Calculated properties

formula  symmetry  system  method  remark  result
CsRbAgSb  Ama2  -  HSE06 hybrid DFT  -  lattice constant a 6.757 Å; unit-cell parameter b 8.562 Å; lattice constant c 11.38 Å; crystal density 4.521 g cm⁻³; mean nearest-neighbour distance 3.272 Å; mean separation ⟨d⟩ between rubidium and its 15 closest neighbors 4.163 Å
trigonal Ca5MgTe6  P31m  -  optB88-vdW  -  hole effective mass (harmonic mean over directions) 0.347 m_e
gamma-H4NBr  P4/nmm  +1.5% uniaxial strain along [100], other dimensions held  PET-OMAD-S+D3(BJ) (machine-learned potential)  -  min. optical phonon freq. at Γ (imag. as negative) 65.83 cm⁻¹
rhombohedral Zr2CO  R-3m  -  HISS+SOC  -  D(E) averaged from about 0.2 eV below to about 0.2 eV above EF 0.212 states/eV per atom; average Fermi velocity 7.830 10⁵ m/s
orthorhombic YHfAg4  Cmmm  -  optB88-vdW  -  D(E) averaged from about 0.2 eV below to about 0.2 eV above EF 0.401 states/eV per atom
rhombohedral TaIrCoAl  R3m  -  DFT (PBEsol)  -  volume per atom 14.1 Å^3/atom
trigonal RbAu3S2  P-3m1  -  PBEsol+D3(BJ)  doubtful: it relaxed to a cell whose proportions differ from the given one's by over 8%  min. optical phonon freq. at Γ (imag. as negative) 46.67 cm⁻¹
hexagonal Zr2AgAuZn2  P-6m2  pressurized to 2.5 GPa  PET-MAD-S 1.6 (machine-learned potential)  -  min. optical phonon freq. at Γ (imag. as negative) 75.40 cm⁻¹